Simulation summary

Q: What does r2SCAN+rVV10//rev-vdW-DF2 give for an adlayer of atomic O on W(110) (1.14 nm² cell)?
A: The ΔE$_f$ per adsorbate at 0.9 nm^-2 vs. O$_2$(g), mean is -4.49 eV, the ΔE$_f$ per adsorbate at 2.6 nm^-2 vs. O$_2$(g), mean is -4.52 eV, the ΔE$_f$ per adsorbate at 5.3 nm^-2 vs. O$_2$(g), mean is -4.53 eV, the ΔE$_f$ per adsorbate at 7.9 nm^-2 vs. O$_2$(g), mean is -4.48 eV, the ΔE$_f$ per adsorbate at 10.5 nm^-2 vs. O$_2$(g), mean is -4.42 eV and the ΔE$_f$ per adsorbate at 14.1 nm^-2 vs. O$_2$(g), mean is -4.26 eV.

Task: estimate the rev-vdW-DF2 result for CHC adlayer on the Mo(110) surface (1.12 nm² cell).
Answer: ΔE$_f$ per adsorbate at 0.9 nm^-2 vs. CH$_4$(g) and H$_2$(g), mean 1.04 eV, ΔE$_f$ per adsorbate at 1.8 nm^-2 vs. CH$_4$(g) and H$_2$(g), mean 1.01 eV, ΔE$_f$ per adsorbate at 2.7 nm^-2 vs. CH$_4$(g) and H$_2$(g), mean 1.02 eV, ΔE$_f$ per adsorbate at 3.6 nm^-2 vs. CH$_4$(g) and H$_2$(g), mean 1.02 eV, ΔE$_f$ per adsorbate at 4.5 nm^-2 vs. CH$_4$(g) and H$_2$(g), mean 1.17 eV and ΔE$_f$ per adsorbate at 5.3 nm^-2 vs. CH$_4$(g) and H$_2$(g), mean 1.28 eV

Task: estimate the rev-vdW-DF2 result for an adlayer of NiCp on Si-terminated NiSi2(111) (1.54 nm² cell) (remark: not checked against measurements; the surface itself rearranges; at best metastable in rev-vdW-DF2).
Answer: mean energy of formation per adsorbate from Ni(s), CH$_4$(g) and H$_2$(g) at 5.2 per nm² 5.84 eV

Q: What does optB88-vdW//rev-vdW-DF2 give for adsorbed CH$_3$CH(CH$_2$)CH$_3$ on the Al-terminated (001) surface of θ-CuAl$_2$ (1.46 nm² cell) (remark: not checked against measurements; lies above a mixture of thinner and denser layers in rev-vdW-DF2)?
A: The ΔE$_f$ per adsorbate at 2.1 nm^-2 vs. CH$_4$(g) and H$_2$(g), mean is 1.81 eV.